Simulation summary

compound  symmetry  functional  calculated band gap [eV]
BaSr$_2$CaMg$_4$Co$_4$Ga$_8$  I4/mmm  HISS  0.00
CdZn$_2$Se$_3$  Cc  hybrid DFT (HSE06)  1.97